{"compound": "GaHf2N", "space_group": "#194", "method": "Eliashberg theory (on r2SCAN's linear response, with PBEsol's spin-orbit correction)", "product of λ and the phonons' mean square energy in r2SCAN, with any correction for spin-orbit coupling [meV²]": 288, "logarithmic mean energy of the phonons that couple in r2SCAN, with any correction for spin-orbit coupling [meV]": 17.2}
{"compound": "C49 TiSi2", "space_group": "#63", "method": "r2SCAN", "product of λ and the phonons' mean square energy in r2SCAN, with any correction for spin-orbit coupling [meV²]": 276, "logarithmic mean energy of the phonons that couple [meV]": 32.2}
{"compound": "Sc3SiSe2", "space_group": "C2/c", "method": "r2SCAN", "product of λ and the phonons' mean square energy in r2SCAN, with any correction for spin-orbit coupling [meV²]": 147, "logarithmic mean energy of the phonons that couple in r2SCAN, with any correction for spin-orbit coupling [meV]": 23.0}
{"compound": "Cu4SrP3", "space_group": "#123", "method": "r2SCAN", "product of λ and the phonons' mean square energy in r2SCAN, with any correction for spin-orbit coupling [meV²]": 138, "logarithmic mean energy of the phonons that couple [meV]": 14.4}
{"compound": "AlB2-type TiB2", "method": "r2SCAN", "product of λ and the phonons' mean square energy in r2SCAN, with any correction for spin-orbit coupling [meV²]": 490, "logarithmic mean energy of the phonons that couple [meV]": 51.7}
{"compound": "In4RhBa", "space_group": "#51", "method": "r2SCAN", "product of λ and the phonons' mean square energy in r2SCAN, with any correction for spin-orbit coupling [meV²]": 37, "logarithmic mean energy of the phonons that couple in r2SCAN, with any correction for spin-orbit coupling [meV]": 9.6}
{"compound": "InTc", "space_group": "#139", "method": "r2SCAN", "product of λ and the phonons' mean square energy in r2SCAN, with any correction for spin-orbit coupling [meV²]": 140, "logarithmic mean energy of the phonons that couple in r2SCAN, with any correction for spin-orbit coupling [meV]": 16.9, "depairing current density without defects [MA/cm²]": 0.00}
{"compound": "Cd5IrY6", "space_group": "#71", "method": "Eliashberg theory (on r2SCAN's linear response, with PBEsol's spin-orbit correction)", "product of λ and the phonons' mean square energy in r2SCAN, with any correction for spin-orbit coupling [meV²]": 55, "logarithmic mean energy of the phonons that couple in r2SCAN, with any correction for spin-orbit coupling [meV]": 9.4}
{"compound": "Nb4BaO6", "space_group": "#123", "method": "r2SCAN", "product of λ and the phonons' mean square energy in r2SCAN, with any correction for spin-orbit coupling [meV²]": 352, "logarithmic mean energy of the phonons that couple [meV]": 29.5}
{"compound": "Sn3Hg2Ac2", "space_group": "#12", "method": "Eliashberg theory (on r2SCAN's linear response, with PBEsol's spin-orbit correction)", "product of λ and the phonons' mean square energy in r2SCAN, with any correction for spin-orbit coupling [meV²]": 34, "logarithmic mean energy of the phonons that couple in r2SCAN, with any correction for spin-orbit coupling [meV]": 6.7}
{"compound": "MoTiB", "space_group": "#63", "method": "r2SCAN", "product of λ and the phonons' mean square energy in r2SCAN, with any correction for spin-orbit coupling [meV²]": 437, "logarithmic mean energy of the phonons that couple in r2SCAN, with any correction for spin-orbit coupling [meV]": 30.7, "depairing current density without defects [MA/cm²]": 0.00}
{"compound": "Cu2Ca5", "space_group": "#15", "method": "r2SCAN", "product of λ and the phonons' mean square energy in r2SCAN, with any correction for spin-orbit coupling [meV²]": 41, "logarithmic mean energy of the phonons that couple [meV]": 9.5}